DFT results

Q: What does r²SCAN+SOC give for a (11$\bar{2}$0) slab of rhombohedral CdHg$_3$Se$_2$Te$_2$ in R3m (11.2 Å thin film) (remark: doubtful: it includes the strain energy of another functional's geometry)?
A: The surface formation energy is 0.18 J/m2.

Task: estimate the r²SCAN+rVV10 result for a (100) slab of tetragonal Al$_5$Ni$_2$Ti in I4/mmm (7.8 Å thin film).
Answer: surface formation energy 2.11 J/m2

Q: What does PET-MAD-S 1.6 (machine-learned potential) give for a (110) slab of tetragonal AlSiY in I4$_1$md (7.2 Å thin film)?
A: The surface formation energy is 1.15 J/m2.

Task: estimate the HSE06 result for a (100) slab of tetragonal IrNiTaZn in I$\bar{4}$m2 (5.8 Å thin film) (remark: doubtful: it includes the strain energy of another functional's geometry).
Answer: surface formation energy 2.63 J/m2